## GeSi2C2Sn in P3m1, #156
PET-OMat-S (machine-learned potential) results
formation energy: 0.39 eV/atom

## rock salt BaO, (1 1 0)-oriented surface, 9.8 Å film
PBEsol results
γ_surf: 0.89 J/m2